First-principles data

| compound | space group | system | method | DOS near EF (about ±0.2 eV) [states/eV per atom] |
|---|---|---|---|---|
| V6CrGe | Pm-3 | under uniaxial strain of -1.2% in the [001] direction | MS1 | 0.794 |
| RhCu6 | R-3m | - | PBEsol | 0.374 |